Task: estimate the PBE0+SOC result for Mg2Zn2S3Te [Amm2] (-1.2% uniaxial strain along [010]).
Answer: calculated energy band gap 2.59 eV

Task: estimate the GGA-PBEsol result for Ba$_{2}$Pt$_{3}$ [P$\bar{3}$m1].
Answer: ΔH$_{f}$ -0.54 eV per atom

Task: estimate the GGA-PBEsol result for Hg3Be5S5Se3 [P3m1].
Answer: ΔH$_{f}$ -0.55 eV per atom

Q: What does GGA-PBEsol give for Mg$_{4}$RhPd [P4/mmm]?
A: The compression modulus is 67 GPa.

Task: estimate the GGA-PBEsol result for InAl$_{3}$P$_{3}$As [P3m1] (in the unit cell of GaAl$_{3}$P$_{3}$As).
Answer: lowest q = 0 optical phonon frequency ν$_{opt}$ (minus sign if imaginary) 47.40 cm^-1, orientationally averaged electronic relative permittivity ε$_{r}$,∞ 9.016, direction-averaged n(0) 3.003 and birefringence (n$_{e}$ − n$_{o}$) 0.092

Task: estimate the HSE12s result for BaMgCu$_{2}$ [R$\bar{3}$m].
Answer: density of states N(E) averaged over approximately E$_{F}$ ± 0.2 eV 0.532 states/eV per atom and average Fermi velocity 6.070 10⁵ m/s

Q: What does r²SCAN give for Na$_{2}$AlGaSe$_{4}$ [I$\bar{4}$]?
A: The atomic volume is 26.3 Å³ per atom.

Task: estimate the r2SCAN+rVV10 result for KTlSr$_{2}$Br$_{6}$ [R3].
Answer: hole eff. mass (directional harmonic avg.) 7.475 m₀